Simulation summary

Task: estimate the r²SCAN+U result for Cr2F5 (Cmmm).
Answer: calculated energy band gap 2.95 eV

Task: estimate the DFT-r2SCAN result for La<sub>2</sub>GaAlO<sub>6</sub> (R-3, #148).
Answer: calculated energy band gap 4.73 eV

Q: What does DFT-HSE06 give for KLiLu<sub>2</sub>Te<sub>4</sub> (R-3m, #166)?
A: The calculated energy band gap is 1.83 eV.

Q: What does DFT-HSE06 give for cadmium telluride?
A: The calculated energy band gap is 1.51 eV.
In the lab, it shows a band gap of 1.5 eV (zinc blende).

Q: What does DFT-HSE06 give for Ga3Al2As5 (Cm)?
A: The calculated energy band gap is 1.92 eV.
As measured, Al0.40Ga0.60As (alloy, F-43m) has a band gap of 1.92 eV (film, 296 K, band-edge photoluminescence peak energy, composition by AES).

Q: What does DFT-HSE06 give for KLaHf<sub>2</sub>O<sub>6</sub> (I-42m, #121)?
A: The calculated energy band gap is 5.64 eV.

Q: What does DD-r²SCANH with spin-orbit coupling give for CaGa2O4 (P21/c)?
A: The calculated energy band gap is 6.50 eV.

Q: What does GW (G0W0 from r²SCAN) give for Ag<sub>2</sub>TiBr<sub>6</sub> (R-3, #148)?
A: The calculated energy band gap is 2.15 eV.